{"formula": "TiWAl4", "sg": "F-43m", "xc": "MACE-MPA-0 (machine-learned potential)", "VRH shear modulus G [GPa]": 84.14, "polycrystalline Young's modulus (Hill) [GPa]": 221.5, "elastic stiffness c11 [GPa]": 302.0, "elastic stiffness c12 [GPa]": 150.0, "elastic stiffness c44 [GPa]": 90.01, "frequency of the highest optical mode at Γ in the computed cell [1/cm]": 526.5}
{"formula": "SnZnSe2", "case": "ultrathin sheet, bilayer, 0° twist, Se atop Zn", "xc": "PBE+D3", "interlayer binding energy Eb of the two sheets [J m-2]": 0.299}